First-principles data

* wurtz-stannite Cu$_{2}$MnSe$_{4}$Si, Pd replacing Cu, 1 in 8: TASK net μ$_{spin}$ per cell 19 μ_B, maximum local spin moment 4.531 μ_B
* C$_{2}$Ge$_{4}$Si$_{5}$Sn [P1]: DFT (PBEsol) lattice parameter a 3.494 Å, b-axis lattice constant 5.876 Å, c 10.43 Å